First-principles data

Within transition-state theory on rev-vdW-DF2//r2SCAN+rVV10, the reaction MoOF4 → MoOF3* + F* at a full inhibitor layer of aniline (bound by aniline → C6H6N* + ½ H2; 4.5 per nm²) on pristine TiN(100) (at a gas pressure of 10 Pa, in a 1.78 nm² simulation cell) (remark: not checked against measurements; from a constrained structure, not a true saddle; the inhibitors move aside, over an unknown barrier; the top may be a constrained point on the way into the layer; with estimated vibrations) is found to have a log10 of the reactive uptake coefficient at 400 °C of -10.4.
Within PBEsol, polar orthorhombic (Pca21) ZrO2 with Ge on 3.12% of the cation sites and uncompensated vacancies on 3.12% of the O sites (stress-free, one quasi-random Zr31GeO62 cell, uniform polarization reversal with oxygen crossing the cation planes, through Pbcm) (remark: not checked against measurements) is found to have an energy barrier for polarization reversal of 124.4 meV per formula unit, a reaction energy of polarization switching, E_final − E_initial, without dopant rearrangement of 21.9 meV per formula unit and a c-axis spontaneous polarization, half the polarization change on switching of 67.9 μC cm⁻².
A random distribution of platinum vacancies in platinum monosilicide (Pnma, #62) (12.0 defects per 100 lattice sites, i.e. 24% of the Pt sublattice) was studied in r2SCAN on PBEsol geometries (remark: the perfect host distorts too; a cell changed shape, which a film might not allow), where its g(E_F), electronic density of states per atom at the Fermi level equals 0.24 states/(eV atom).
Within HSE06, interstitial O near the a-Al2O3/a-InGaZnO4 interface (z = 2.3 Å into a-InGaZnO4 (z = 0 at interface 1), nearest bonded atoms 2 O at q = +2, 2 Ga and 1 Zn at q = -2) (remark: one site in one model; includes a wider rearrangement of the stack; the defect moves or rebonds away from this site; not converged with the cell's size; this method missed its lab check) is found to have an effective U for charge state -1 of -0.41 eV.